Crystal; System; Method; Remark; Formation energy (charge +1) [eV]
F_O in a-InGaZnO4; mean of 5 sites, defect anion surrounded by 1 Ga and 1 Zn, Fermi energy at the conduction band edge, with respect to 1/2 F2 and 1/2 O2; hybrid DFT (HSE06); "a learned potential made the glass; not checked against measurements; some sites trap no further electrons"; -0.83